Simulation summary

Calculations on orthorhombic CsKNiCl5 (Imm2) with r2SCAN50 yield a net magnetic moment μ of 0.12 μ_B/atom.

With r²SCAN, we obtain for the (001) facet of orthorhombic NbPtSi (Pnma) (7.4 Å thick) a calculated band gap of 0.00 eV.

Calculations on trigonal TaW3MoN5 (P3m1) with r²SCAN yield an average DOS within approximately ±0.4 eV of the Fermi level of 0.443 states/eV per atom.

With HSE06, we obtain for the (001) surface of ferberite (FeWO4) (P2/c) (7.4 Å film) an EA of 4.68 eV.

With PBEsol, we obtain for tetragonal Zr4CuGa (P4/mcc) (remark: doubtful: the average over energy may be far from the value at the Fermi level itself, and can even change the other way) an average DOS within approximately ±0.4 eV of the Fermi level of 1.171 states/eV per atom.

With OFR2, we obtain for Au replacing Pt (AuPt) (site 2 of 4) in tetragonal Hf2Pt9Zn (P4/mmm) (1 out of 18) an average DOS within approximately ±0.4 eV of the Fermi level of 0.445 states/eV per atom.

Calculations on Mg replacing Fe (MgFe) in tetragonal FeF3 (I41/amd) (1 out of 8) with WC (remark: doubtful: the moment doesn't fit the electron count, so bands are partly filled on this k-mesh) yield a net spin magnetization integrated over the cell of 4.726 Bohr magnetons and a highest spin magnetic moment among all atomic sites of 3.965 Bohr magnetons.

With PBEsol, we obtain for orthorhombic LiMgInO3 (Imm2) (remark: without LO-TO splitting) an ω_max(Γ) of 572 cm-1.

With PBEsol, we obtain for monoclinic Na2Pb2S3 (C2/m) (remark: without LO-TO splitting) an ω_max(Γ) of 251 cm-1.

Calculations on orthorhombic YCuSi (Pmmm) with BLYP yield an average DOS within approximately ±0.4 eV of the Fermi level of 0.495 states/eV per atom.

With HSE12s+SOC, we obtain for S replacing Se (SSe) (next to 2 Pt and 1 Sn) in monoclinic SnPtSe4 (C2/m) (1 out of 24) a calculated maximum bandgap in the neighbourhood of the Fermi energy of 0.959 eV and a calculated gap between the highest occupied and lowest unoccupied levels of 0.959 eV.

With LDA, we obtain for YSc2Hf3Ir6 (Immm) an average DOS within approximately ±0.4 eV of the Fermi level of 0.607 states/eV per atom.

With PBEsol, we obtain for a neutral Te self-interstitial (Te_i) in orthorhombic HgZnTe2 (C222) (24 atoms per supercell, pure elements as reference) (remark: doubtful: the cell may not be fully relaxed) a formation enthalpy of 1.90 eV.

Calculations on Cu2In2TeS3 (C2) with PBEsol yield a volume per atom of 22.7 Å3/atom.

With r²SCAN, we obtain for Bi replacing S (BiS) (site 2 of 3) in hexagonal La3CuSiS7 (P63) (1 out of 14) a unit-cell parameter a of 10.43 Å, a unit-cell parameter c of 5.957 Å, a mean nearest-neighbor distance dNN of the dopant site of 2.582 Å and a relative change in volume per atom of 3.788 %.

With r²SCAN, we obtain for the (010) surface of Sr2N2F (C2/c) (6.3 Å film) a nearest-neighbor distance averaged over all atoms of 1.997 Å, a slab thickness between the outermost nuclei of 4.790 Å and a closest atom–atom distance of 1.256 Å.

Calculations on trigonal Hf2TiSiC4 (P3m1) with HSE06 yield a calculated band gap of 1.58 eV.

Calculations on GaAl2N3 (I-4m2) with PBEsol yield a heat of formation of -1.16 eV per atom.

With PBEsol, we obtain for Ta substituting for Ti (next to 2 Al and 10 Ti) in Ti8Al (I4/mmm) (1 in 24) an average DOS within approximately ±0.4 eV of the Fermi level of 1.311 states/eV per atom.

Calculations on vanadium replacing Te in hexagonal TeO3 (P6322) (1 out of 12) with PBEsol yield a net spin magnetization integrated over the cell of 1 Bohr magnetons and a highest spin magnetic moment among all atomic sites of 0.123 Bohr magnetons.

Calculations on the neutral Nb vacancy (VNb) (site 2 of 4) in orthorhombic TaNb7N5 (Amm2) (26-atom supercell) with r²SCAN yield an average displacement of first-nearest-neighbor atoms away from the defect site of 0.011 Å and a largest displacement of a host atom of 0.080 Å.

With PBEsol+D3(BJ), we obtain for the (001) facet of monoclinic Ba2Si3O8 (P21/c) (13.9 Å thick) (remark: doubtful: it includes the strain energy of another functional's geometry) a surface energy of 1.28 J/m².

Calculations on Lu replacing Hf (LuHf) in cubic Hf3N4 (1 out of 24) with r²SCAN yield a unit-cell parameter a of 6.716 Å, a mean dopant–neighbour distance over the 8 closest atoms of 2.386 Å and a relative change in volume per atom of 0.417 %.

Calculations on rhombohedral Y3WHf3N8 (R-3m) with MACE-MPA-0 (machine-learned potential) yield a C44 of 121.7 GPa, a highest Gamma-point phonon wavenumber of the calculated cell of 553.7 cm-1, a Hill-averaged Poisson ratio of 0.246, an isotropic aggregate VP of 6.248 km s⁻¹, a S-wave velocity of the polycrystalline material of 3.626 km s⁻¹ and a θD from elastic constants of 507.0 K.

Calculations on the (10-10) facet of hexagonal Sc2Co3Si (P63/mmc) (12.9 Å thick) with HISS (remark: doubtful: it includes the strain energy of another functional's geometry) yield a surface energy of 2.19 J/m².

Calculations on orthorhombic NbMo2Rh (Ama2) with HISS yield a calculated band gap of 0.00 eV.

With rev-vdW-DF2, we obtain for the (100) facet of tetragonal Nb2Ir2In (P4/mbm) (7.7 Å thick) an average DOS within approximately ±0.2 eV of the Fermi level of 0.903 states/eV per atom.

Calculations on the (100) facet of tetragonal LaPtBN (P4/nmm) (5.7 Å thick) with PBEsol yield a calculated band gap of 0.00 eV. Measurements on bulk LaPtBN (P4/nmm) find a band gap of 0 eV (a metal, no gap).

Calculations on a neutral Fe antisite on the Nb site (FeNb) in tetragonal Nb2FeB2 (P4/mbm) (30-atom supercell) with r²SCAN yield an average DOS within approximately ±0.4 eV of the Fermi level of 0.387 states/eV per atom, a spin polarization near the Fermi level of 9.45 %, a net spin magnetization integrated over the cell of 15.13 Bohr magnetons and a highest spin magnetic moment among all atomic sites of 2.817 Bohr magnetons.

Calculations on the (10-11) facet of rhombohedral Nb7Rh6 (R-3m) (13.3 Å thick) with r²SCAN yield an average DOS within approximately ±0.2 eV of the Fermi level of 1.038 states/eV per atom.

With r²SCAN, we obtain for the neutral Ag vacancy (VAg) (3-fold site) in monoclinic Ag5Hg4P8Cl5 (C2/m) (44 atoms per supercell, pure elements as reference) a formation enthalpy of 1.34 eV.

With optB88-vdW, we obtain for Te substituting for Bi (site 2 of 2) in LaY5Bi6 (C2/m) (1 in 18) (remark: doubtful: it includes the strain energy of another functional's geometry) a substitutional energy of -1.15 eV.